Computed values

* monoclinic HfO2 (space group P21/c, #14), F(i)-Sr(Hf): r²SCAN (remark: Sr_Hf–F_i can rearrange into a lower defect) metastable (3-/2-) thermodynamic transition level above the valence band edge 1.17 eV